Calculated properties

- švenekite (CaH₄As₂O₈): hybrid DFT (HSE06) calculated band-gap energy 6.1 eV
- rock salt MgTe: AFQMC on cohesion (with the RPA's size correction) cohesive energy from auxiliary-field quantum Monte Carlo 3.01 eV per atom, relative correlation contribution to the cohesive energy 40.8 %; vs lab value: MgTe (phase not stated): cohesive energy = 132 kcal/mol (four-coordinate structure)
- alpha-quartz BeF2 [P3121]: diffusion Monte Carlo on cohesion (with LDA's fixed nodes) E_coh (DMC) 5.28 eV per atom; vs lab value: BeF2 (phase not stated): cohesive energy = 5.13 eV per atom (heats of formation)
- Y₂NICl₂ [C2/m]: hybrid DFT (HSE06) calculated band-gap energy 2.9 eV